{"compound": "MgMnSiO4", "space_group": "Imma", "method": "r2SCAN", "E_f [eV per atom]": -2.53}
{"compound": "triclinic I3TeTl", "space_group": "#1", "method": "HSE06", "E_f [eV per atom]": -0.35}
{"compound": "Tm3InC", "space_group": "Pm-3m", "method": "r2SCAN", "E_f [eV per atom]": -0.74}
{"compound": "tetragonal Al5FeIr4", "space_group": "#123", "method": "r2SCAN", "E_f [eV per atom]": -0.89}
{"compound": "triclinic As14O24W", "space_group": "#1", "method": "HSE06", "E_f [eV per atom]": -1.22}
{"compound": "monoclinic iron(II) oxide", "space_group": "#15", "method": "HSE06", "E_f [eV per atom]": -1.53, "experiment": "FeO (Fm-3m): formation enthalpy = -272 kJ/mol"}
{"compound": "3R-gallium selenide", "method": "r²SCAN+D4", "E_f [eV per atom]": -0.68, "experiment": "GaSe (phase not stated): formation enthalpy = -146.4 kJ/mol (298 K)"}
{"compound": "orthorhombic K2Se4Zn3", "space_group": "#72", "method": "r2SCAN", "E_f [eV per atom]": -1.07}
{"compound": "Sr5Ta4O15", "space_group": "P-3c1", "method": "HSE06", "E_f [eV per atom]": -3.14}
{"compound": "orthorhombic Au4In3Sn", "space_group": "#25", "method": "r²SCAN+rVV10", "E_f [eV per atom]": -0.23}
{"compound": "trigonal Mg2N2Sr", "space_group": "#164", "method": "r2SCAN", "E_f [eV per atom]": -0.87}
{"compound": "hexagonal CeHgPd", "space_group": "#189", "method": "r2SCAN", "E_f [eV per atom]": -0.72}
{"compound": "tetragonal Ag2BaF4", "space_group": "#88", "method": "r2SCAN", "E_f [eV per atom]": -2.41}
{"compound": "Cu2CdSiS4", "space_group": "Pmn21", "method": "r2SCAN", "E_f [eV per atom]": -0.65}
{"compound": "orthorhombic AuPd5", "space_group": "#65", "method": "r²SCAN+rVV10", "E_f [eV per atom]": -0.03}
{"compound": "triclinic MoO4Sc", "space_group": "#2", "method": "r2SCAN", "E_f [eV per atom]": -2.81}
{"compound": "tetragonal Ag2MgSnTe4", "space_group": "#121", "method": "r²SCAN+rVV10", "E_f [eV per atom]": -0.34}
{"compound": "rhombohedral Cu3STaTe3", "space_group": "#160", "method": "HSEsol", "E_f [eV per atom]": -0.47}
{"compound": "monoclinic vanadium dioxide", "space_group": "#5", "method": "HSE06", "E_f [eV per atom]": -2.60, "experiment": "V2O4 (P21/c): formation enthalpy = -342 kcal/mol (298 K)"}
{"compound": "hexagonal P4Rh6Sc", "space_group": "#174", "method": "r²SCAN+rVV10", "E_f [eV per atom]": -0.96}
{"compound": "triclinic O10SnTi4", "space_group": "#2", "method": "r2SCAN", "E_f [eV per atom]": -3.00}
{"compound": "Zr3NbC4", "space_group": "Pm-3m", "method": "r2SCAN", "E_f [eV per atom]": -0.91}
{"compound": "tetragonal Ba2HfO6Ti", "space_group": "#99", "method": "HSE06", "E_f [eV per atom]": -3.34}
{"compound": "hexagonal Au3LaSi2", "space_group": "#191", "method": "r2SCAN", "E_f [eV per atom]": -0.35}
{"compound": "orthorhombic HfNb6Ta5", "space_group": "#71", "method": "r2SCAN", "E_f [eV per atom]": 0.03}
{"compound": "perovskite samarium scandate", "method": "HSE06", "E_f [eV per atom]": -3.67}
{"compound": "orthorhombic CdHf2N", "space_group": "#63", "method": "r2SCAN", "E_f [eV per atom]": -1.01}
{"compound": "Ba3NbAs3O", "space_group": "Pnma", "method": "r²SCAN+rVV10", "E_f [eV per atom]": -1.69}
{"compound": "LiSnI3", "space_group": "Cmc21", "method": "HSE06", "E_f [eV per atom]": -0.86}
{"compound": "rhombohedral Cr3O8Zn3", "space_group": "#166", "method": "r2SCAN", "E_f [eV per atom]": -2.07}
{"compound": "hexagonal GeTeZr2", "space_group": "#194", "method": "r2SCAN", "E_f [eV per atom]": -1.01}
{"compound": "monoclinic Ho5S7", "space_group": "#12", "method": "PBEsol", "E_f [eV per atom]": -2.14}